LDA gives a neutral Zn-on-Mn antisite in MnZnF4 (space group Pnc2) (24-atom cell) (remark: not the ground state) a net spin moment of the cell of 15 μB and a largest spin moment on one atom of 4.865 μB.
N12 gives O substituting for F in Cs2KCuF6 (space group Fm-3m) (1 in 24) a net spin moment of the cell of 9 μB and a largest spin moment on one atom of 1.038 μB.
HISS predicts that neutral Va<sub>Se</sub> (site 1 of 4) in Mn<sub>3</sub>Se<sub>4</sub>Te<sub>2</sub> (space group P3m1) (36-atom supercell) (remark: doubtful: the k-mesh, or the interpolation on it, may be too coarse) has a net spin moment of the cell of 38.77 μB.
PBEsol predicts that Pb<sub>Cu</sub> in chalcopyrite CuBS<sub>2</sub> (10% Pb substitution) (remark: doubtful) has a net spin moment of the cell of 0.178 μB and a largest spin moment on one atom of 0.015 μB.
r2SCAN+rVV10 predicts that Bi substituting for Mo in W2MoTe6 (space group P-6m2) (1 in 4) (remark: doubtful: the moment doesn't fit the electron count, so bands are partly filled on this k-mesh) has a net spin moment of the cell of 2.556 μB and a largest spin moment on one atom of 0.472 μB.
HSE06 gives a neutral La vacancy in CaLaPTe (space group R3m) (28-atom cell) (remark: doubtful) a net spin moment of the cell of 3 μB.
PBEsol predicts that Mo<sub>I</sub> (site 1 of 2) in AuRbI<sub>4</sub>O<sub>12</sub> (space group C2) (1 in every 8 substituted) has a net spin moment of the cell of 1 μB and a largest spin moment on one atom of 0.369 μB.
r2SCAN predicts that Ir substituting for Ge in thortveitite-type Sc2Ge2O7 (space group C2/m) (1 in 6) has a net spin moment of the cell of 1 μB and a largest spin moment on one atom of 0.463 μB.
r2SCAN gives F<sub>O</sub> (next to 3 Cr and 2 Mg) in Cr<sub>2</sub>MgO<sub>4</sub> (space group Cmcm) (1 in every 24 substituted) (remark: not the ground state; doubtful: the moment doesn't fit the electron count, so bands are partly filled on this k-mesh) a net spin moment of the cell of 35.12 μB and a largest spin moment on one atom of 2.522 μB.
SOGGA11 gives Hg substituting for Ga (site 1 of 3) in Ga5AlN6 (space group Pmm2) (1 in 20) (remark: doubtful: the moment doesn't fit the electron count, so bands are partly filled on this k-mesh) a net spin moment of the cell of 0.715 μB and a largest spin moment on one atom of 0.120 μB.
r2SCAN predicts that C<sub>O</sub> in zircon-type VYO<sub>4</sub> (1 in every 24 substituted) has a net spin moment of the cell of 2 μB and a largest spin moment on one atom of 0.917 μB.
r2SCAN+rVV10 gives La<sub>Sr</sub> (15-fold site) in Sr<sub>2</sub>GeO<sub>4</sub> (space group Ama2) (1 in every 8 substituted) a net spin moment of the cell of 1 μB and a largest spin moment on one atom of 0.168 μB.